Computed values

Calculations on Co₂Zr₂TaN₅ [No. 7] with DFT (r2SCAN) yield a largest atomic moment of 2.00 μB, a magnetisation of 0.00 T and a lead of parallel spins over the best other order of -122 meV per magnetic atom.